At the r2SCAN molecular dynamics level, one impact of a neutral 5 eV F atom on bare Mo(110) (incident along the normal, on a line that passes 0.87 Å from Mo at the top and 0.84 Å from Mo 2.1 Å below the top, slab at 0 K, depths below the host's highest atom, negative above it) (remark: one trajectory, not a mean) shows a distance from the projectile to its nearest atom (at 39.8 fs) of 1.99 Å, a distance from the projectile to its nearest atom (at 47.3 fs) of 2.14 Å, a distance from the projectile to its nearest atom (at 137.6 fs) of 1.71 Å, a distance from the projectile to its nearest atom (at 261.5 fs) of 2.80 Å, a distance from the projectile to its nearest atom (at 396.2 fs) of 2.02 Å and a distance from the projectile to its nearest atom (at 596.7 fs) of 2.27 Å. At the r2SCAN molecular dynamics level, one impact of a neutral 25 eV Xe atom on Si(100)-(2×1) with H-saturated dimers (1 H on each dimer Si) (normal incidence aimed 1.92 Å from one Si and 0.14 Å from another, these lying 1.2 Å and 2.5 Å below the top respectively, slab at 0 K, host's highest atom as depth zero with negative values above it) (remark: one trajectory, not a mean) shows a distance from the projectile to its nearest atom (at 63.9 fs) of 2.35 Å, a distance from the projectile to its nearest atom (at 68.3 fs) of 2.23 Å, a distance from the projectile to its nearest atom (at 162.4 fs) of 3.21 Å, a distance from the projectile to its nearest atom (at 279 fs) of 2.77 Å, a distance from the projectile to its nearest atom (at 404.4 fs) of 3.10 Å and a distance from the projectile to its nearest atom (at 571.6 fs) of 3.11 Å. At the r2SCAN molecular dynamics level, one impact of a neutral 50 eV Xe atom on clean m-HfO2(-111) (incidence: normal, impact parameters: 0.80 Å (O, 1.2 Å deep) and 1.59 Å (Hf, 1.2 Å deep), slab temperature: 0 K, depth origin: topmost host atom, positive downward) (remark: one trajectory, not a mean) shows a distance from the projectile to its nearest atom (at 1.3 fs) of 4.05 Å, a distance from the projectile to its nearest atom (at 8.9 fs) of 3.54 Å, a distance from the projectile to its nearest atom (at 16.5 fs) of 3.07 Å, a distance from the projectile to its nearest atom (at 24.1 fs) of 2.69 Å, a distance from the projectile to its nearest atom (at 31.8 fs) of 2.16 Å and a distance from the projectile to its nearest atom (at 40.4 fs) of 1.94 Å. According to r2SCAN molecular dynamics, one impact of a neutral 50 eV Ar atom on rearranged form of bare β-Si3N4(0001) (incident at 75° from the normal, on a line that passes 0.98 Å from N at the top and 1.38 Å from Si 0.6 Å below the top, slab at 0 K, depths below the host's highest atom, negative above it) (remark: one trajectory, not a mean) has a distance from the projectile to its nearest atom (at 0.8 fs) of 3.42 Å, a distance from the projectile to its nearest atom (at 5 fs) of 3.19 Å, a distance from the projectile to its nearest atom (at 9.2 fs) of 3.08 Å, a distance from the projectile to its nearest atom (at 13.4 fs) of 3.11 Å, a distance from the projectile to its nearest atom (at 17.6 fs) of 3.19 Å and a distance from the projectile to its nearest atom (at 21.8 fs) of 2.95 Å. According to r2SCAN molecular dynamics, one impact of a neutral 25 eV Ar atom on clean TiN(100) (at normal incidence, trajectory 0.63 Å from the outermost N and 1.49 Å from Ti lying 0.2 Å below the top, 0 K substrate, depths referenced to the uppermost host atom, positive downward, negative above it) (remark: one trajectory, not a mean) has a distance from the projectile to its nearest atom (at 41.2 fs) of 1.99 Å, a distance from the projectile to its nearest atom (at 77.6 fs) of 2.74 Å, a distance from the projectile to its nearest atom (at 99.6 fs) of 2.89 Å, a distance from the projectile to its nearest atom (at 118.6 fs) of 2.75 Å, a distance from the projectile to its nearest atom (at 149.9 fs) of 2.98 Å and a distance from the projectile to its nearest atom (at 164.5 fs) of 3.50 Å.